DFT results

compound & space group & system & theory & remark & result \\
\hline
Zn$_{5}$CdMg$_{2}$O$_{8}$ & No. 8 & - & r²SCAN & - & smallest first-neighbour distance of oxygen 1.933 Å; first-shell O bond distance (max.) 2.205 Å \\
coesite (SiO$_{2}$) & No. 15 & - & PBEsol & - & smallest first-neighbour distance of oxygen 1.607 Å; first-shell O bond distance (max.) 1.631 Å \\
NaHSeO$_{4}$ & No. 14 & - & r²SCAN & - & smallest first-neighbour distance of oxygen 1.008 Å; first-shell O bond distance (max.) 1.647 Å \\
BaSr2Sn3O6 & C2 & - & r²SCAN & - & smallest first-neighbour distance of oxygen 2.043 Å; first-shell O bond distance (max.) 2.531 Å \\
thortveitite-type V$_{2}$Zn$_{2}$O$_{7}$ & - & - & PBE & - & smallest first-neighbour distance of oxygen 1.700 Å; first-shell O bond distance (max.) 1.766 Å \\
TaAlO$_{4}$ & No. 12 & - & PBEsol & - & smallest first-neighbour distance of oxygen 1.814 Å; first-shell O bond distance (max.) 2.151 Å \\
CoZnO2 & Cm & - & PBEsol & - & smallest first-neighbour distance of oxygen 1.906 Å; first-shell O bond distance (max.) 1.985 Å \\
NbVO5 & Cm & - & r²SCAN & - & smallest first-neighbour distance of oxygen 1.583 Å; first-shell O bond distance (max.) 2.168 Å \\
TiZrHfSiO$_{8}$ & No. 3 & - & r²SCAN & - & smallest first-neighbour distance of oxygen 1.794 Å; first-shell O bond distance (max.) 2.362 Å \\
TiHfO$_{4}$ & No. 12 & - & PBE & doubtful & smallest first-neighbour distance of oxygen 1.871 Å \\
H$_{2}$CdO$_{2}$ & No. 8 & -1% uniaxial strain along [100] & PBEsol & doubtful & smallest first-neighbour distance of oxygen 0.987 Å \\
Zn$_{2}$CdMg$_{3}$O$_{6}$ & No. 8 & - & PBE & - & smallest first-neighbour distance of oxygen 1.962 Å; first-shell O bond distance (max.) 2.215 Å \\
monoclinic HfO$_{2}$ & No. 14 & - & PBE & - & smallest first-neighbour distance of oxygen 2.052 Å; first-shell O bond distance (max.) 2.271 Å \\
VTi$_{2}$HfO$_{8}$ & No. 6 & +2.4% uniaxial strain along [100] & r²SCAN & doubtful & smallest first-neighbour distance of oxygen 1.799 Å \\
SnCdO$_{3}$ & No. 12 & - & LDA & - & smallest first-neighbour distance of oxygen 1.959 Å; first-shell O bond distance (max.) 2.199 Å \\
GaAlO3 & Cm & - & PBE & - & smallest first-neighbour distance of oxygen 1.790 Å; first-shell O bond distance (max.) 2.075 Å \\
Si$_{3}$CO$_{8}$ & No. 5 & - & PBEsol & - & smallest first-neighbour distance of oxygen 1.384 Å; first-shell O bond distance (max.) 1.622 Å \\
TiSiO$_{4}$ & No. 13 & - & PBEsol & - & smallest first-neighbour distance of oxygen 1.784 Å; first-shell O bond distance (max.) 1.936 Å \\
GeSiN2O & Cc & - & PBEsol & - & smallest first-neighbour distance of oxygen 1.630 Å; first-shell O bond distance (max.) 1.768 Å \\
SnSi$_{3}$O$_{8}$ & No. 5 & - & PBEsol & - & smallest first-neighbour distance of oxygen 1.618 Å; first-shell O bond distance (max.) 1.635 Å \\
MoWO$_{6}$ & No. 11 & at 12 GPa & PBE & doubtful & smallest first-neighbour distance of oxygen 1.714 Å \\
SnCdGe$_{2}$O$_{7}$ & No. 5 & - & r²SCAN & - & smallest first-neighbour distance of oxygen 1.740 Å; first-shell O bond distance (max.) 1.766 Å \\
monoclinic WO$_{3}$ & No. 14 & - & PBE & - & smallest first-neighbour distance of oxygen 1.787 Å; first-shell O bond distance (max.) 1.965 Å \\
ZrHfO$_{4}$ & No. 7 & - & r²SCAN & - & smallest first-neighbour distance of oxygen 2.024 Å; first-shell O bond distance (max.) 2.271 Å \\
TiMoN2O2 & C2/m & - & PBEsol & - & smallest first-neighbour distance of oxygen 1.805 Å; first-shell O bond distance (max.) 1.924 Å \\
Nb$_{2}$Ta$_{2}$Li$_{3}$NaO$_{12}$ & No. 8 & - & PBE & - & smallest first-neighbour distance of oxygen 1.783 Å; first-shell O bond distance (max.) 2.482 Å \\
WSnO$_{5}$ & No. 6 & at 10 GPa & PBE & doubtful & smallest first-neighbour distance of oxygen 1.791 Å \\
RbOH & No. 11 & - & PBEsol & doubtful & smallest first-neighbour distance of oxygen 0.976 Å; first-shell O bond distance (max.) 0.976 Å \\
NbTaY$_{2}$O$_{8}$ & No. 5 & - & PBEsol & - & smallest first-neighbour distance of oxygen 1.850 Å; first-shell O bond distance (max.) 1.940 Å \\
HMnO$_{2}$ & No. 14 & - & LDA & - & smallest first-neighbour distance of oxygen 1.165 Å; first-shell O bond distance (max.) 1.239 Å \\
baddeleyite-type TiO2 & P21/c & - & PBEsol & - & smallest first-neighbour distance of oxygen 1.871 Å; first-shell O bond distance (max.) 2.179 Å \\
Na4B2O5 & C2/c & - & PBE & - & smallest first-neighbour distance of oxygen 1.370 Å; first-shell O bond distance (max.) 1.450 Å \\